Calculated properties

Compound  Space group  Case  Method  Result
Mg₄P₂Se  #123  Cl_Se center, 1 in 4  DFT-LDA  a 5.293 Å; lattice constant c 5.114 Å; doped-site bond distance d_avg, averaged over the 6 nearest neighbours 2.661 Å; lattice volume change on a per-atom basis -0.573 %
1T-PtSe₂  #164  free-standing 2D crystal, 5 layers  DFT-LDA  electron work function 5.06 eV